SnSi3C2Ge2 in Fmm2, neutral Li interstitial, 32-atom cell, from the pure elements by SG4 (remark: doubtful: it includes the strain energy of another functional's geometry) -> E_f -0.30 eV
Cs₄Cu₂SbBi in Amm2, neutral Vac_Sb, 32-atom cell, from the pure elements by r²SCAN -> E_f 3.31 eV
SrAg₂GaSn in Imm2, neutral Vac_Sr, 25-atom cell, from the pure elements by HSE06 (remark: doubtful: it includes the strain energy of another functional's geometry) -> E_f 2.88 eV
Mg₃Y₃Cu₂Ga in P31m, neutral Ga_Mg, 27-atom cell, from the pure elements by LDA (remark: doubtful: it includes the strain energy of another functional's geometry) -> E_f -0.63 eV
La3Pt2Zn4 in C2/m, neutral La interstitial, 27-atom cell, from the pure elements by vdW-DF-cx (remark: doubtful: it includes the strain energy of another functional's geometry) -> E_f 1.25 eV
BaAgBiS₃ in P2₁/m, neutral Vac_Ag, 24-atom cell, from the pure elements by r²SCAN -> E_f 0.86 eV
BiAs₃ in R-3m, neutral Vac_Bi, 32-atom cell, As-rich by HSE06 (remark: doubtful: it includes the strain energy of another functional's geometry) -> E_f 1.38 eV
Pd₉CuIn₂ in P4/mmm, neutral In_Pd (site 1 of 4), 24-atom cell, from the pure elements by PET-MAD-S 1.6 (machine-learned potential) -> E_f -1.68 eV
Hf₃Zr₃TiN₈ in R-3m, neutral Cᵢ, 60-atom cell, from the pure elements by PET-OMAD-S (machine-learned potential) -> E_f 3.53 eV
SnSi₅C₆ in P-4m2, neutral Vac_C (site 2 of 3), 48-atom cell, from the pure elements by PBEsol -> E_f 3.90 eV
Y₃Sc₂InN₆ in P2/m, neutral Sc_Y (site 2 of 2), 24-atom cell, from the pure elements by PBEsol -> E_f -0.44 eV
Pt₂Pd in I4/mmm, neutral Vac_Pt, 27-atom cell, Pd-rich by LDA (remark: doubtful: it includes the strain energy of another functional's geometry) -> E_f 1.87 eV
BaMg₂LaCo in P4/mmm, neutral Vac_Mg, 30-atom cell, from the pure elements by PET-OMat-S (machine-learned potential) -> E_f 1.44 eV
K₃LiIrO₄ in C2/c, neutral Vac_K (4-fold site), 36-atom cell, from the pure elements by HSE06 (remark: doubtful: it includes the strain energy of another functional's geometry) -> E_f 2.91 eV
In₂GaAlAs₄ in P-4m2, neutral Vac_In, 32-atom cell, from the pure elements by WC (remark: doubtful: it includes the strain energy of another functional's geometry) -> E_f 3.32 eV
BaPd3Ga2 in P6/mmm, neutral Ga vacancy, 36-atom cell, from the pure elements by PBEsol -> E_f 1.85 eV
TaW₃S₂Se₆ in Pmm2, neutral Vac_Se (site 1 of 3), 24-atom cell, from the pure elements by r²SCAN (remark: doubtful: it includes the strain energy of another functional's geometry) -> E_f 3.16 eV
BaInAuGe₂ in I4mm, neutral Vac_Au, 25-atom cell, from the pure elements by r²SCAN -> E_f 1.81 eV
Rb₂H₂SeO₂Cl₄ in Cmc2₁, neutral Vac_H (site 1 of 2), 44-atom cell, from the pure elements by PBEsol -> E_f 3.09 eV
Ba₂Bi₂Se₅ in P-3m1, neutral Vac_Se (next to 3 Bi), 36-atom cell, from the pure elements by rev-vdW-DF2 (remark: doubtful: it includes the strain energy of another functional's geometry) -> E_f 2.03 eV
HgZn₅Te₆ in R3, neutral Vac_Zn (site 1 of 3), 24-atom cell, from the pure elements by MACE-MPA-0 (machine-learned potential) -> E_f 1.99 eV
Sc₃RuCoGa₄ in P3, neutral Vac_Sc, 27-atom cell, from the pure elements by PET-OMat-S (machine-learned potential) -> E_f 3.00 eV
Sn₃Si₁₁ in I-4m2, neutral Si_Sn (site 1 of 2), 28-atom cell, Sn-rich by HSE06 (remark: doubtful: it includes the strain energy of another functional's geometry) -> E_f -0.49 eV
ScCo4Al8 in I4/mmm, neutral Al vacancy (next to 5 Al, 4 Co and 1 Sc), 26-atom cell, from the pure elements by LDA (remark: doubtful: it includes the strain energy of another functional's geometry) -> E_f 2.37 eV